Calculated properties

Within r²SCAN+rVV10, Bi₄Ni₃La₂ (P4mm) is found to have a density of 10.12 g/cm³, an energy above competing phases of 51 meV/atom, a cohesive energy of 4.24 eV/atom and a states at Fermi level of 0.53 per eV per atom.
Experiment gives FeF3 (R-3c) a density of 3.52 g/cm³ (D0_12). α-FeF₃ was studied in r²SCAN+U, where its density equals 3.65 g/cm³ and its energy above competing phases equals -275 meV/atom.
RuLiO₂ (Pnnm) was studied in r²SCAN, where its density equals 6.70 g/cm³, its energy above competing phases equals 93 meV/atom, its cohesive energy equals 4.81 eV/atom and its states at Fermi level equals 0.37 per eV per atom.
Au₄Mg₇Li₅ (P4̄3m) was studied in r²SCAN, where its density equals 5.98 g/cm³, its energy above competing phases equals 2 meV/atom, its cohesive energy equals 2.57 eV/atom and its states at Fermi level equals 0.31 per eV per atom.
Measurements on ZnS (F-43m) find a density of 4.1 g/cm³ (zinc blende, average for mineral) and a cohesive energy of 3.17 eV per atom (β, 298 K). Within r²SCAN, zincblende ZnS (F4̄3m) is found to have a density of 4.13 g/cm³, an energy above competing phases of -599 meV/atom and a cohesive energy of 3.19 eV/atom.
Experiment gives PbSO3 (orthorhombic) a density of 6.28 g/cm³. PbSO₃ (R3m) was studied in r²SCAN, where its density equals 5.93 g/cm³, its energy above competing phases equals 170 meV/atom and its cohesive energy equals 4.18 eV/atom.
Cd₃HgS₄ (P3̄m1) was studied in r²SCAN+rVV10, where its density equals 5.37 g/cm³, its cohesive energy equals 2.59 eV/atom and its states at Fermi level equals 0.053 per eV per atom.
In experiments on AlBiO3 (perovskite, R3c), the density is 8.201 g/cm³ (from unit-cell volume). AlBiO₃ (P4mm) was studied in r²SCAN, where its density equals 7.99 g/cm³ and its cohesive energy equals 5.14 eV/atom.
Within r²SCAN, BiCO₃F (P6̄m2) is found to have a density of 4.81 g/cm³, an energy above competing phases of 35 meV/atom and a cohesive energy of 4.87 eV/atom.
Ba5Mg30P7 (P4/mmm) was studied in GGA-PBEsol, where its density equals 2.70 g/cm³ and its states at Fermi level equals 0.32 per eV per atom.
SiBPF10 (Cm) was studied in r²SCAN+rVV10, where its density equals 2.25 g/cm³ and its cohesive energy equals 4.80 eV/atom.
ZrScF₇ (Amm2) was studied in r²SCAN, where its density equals 3.17 g/cm³ and its cohesive energy equals 5.85 eV/atom.
In the lab, KIO3 (P1) shows a density of 3.89 g/cm³ (298 K). Within r²SCAN, KIO₃ (Cm) is found to have a density of 4.00 g/cm³, an energy above competing phases of -95 meV/atom and a cohesive energy of 3.12 eV/atom.
Ag₅Y (P6/mmm) was studied in r²SCAN, where its density equals 8.58 g/cm³ and its states at Fermi level equals 0.49 per eV per atom.
Within r²SCAN, Bi₃In (Im3̄m) is found to have a density of 9.43 g/cm³, an energy above competing phases of 95 meV/atom, a cohesive energy of 2.26 eV/atom and a states at Fermi level of 0.59 per eV per atom.
In the lab, KPt2S3 (phase not stated) shows a density of 6.44 g/cm³ (288 K). KPt2S3 (R-3m) was studied in r²SCAN, where its density equals 6.27 g/cm³, its energy above competing phases equals -49 meV/atom and its cohesive energy equals 4.32 eV/atom.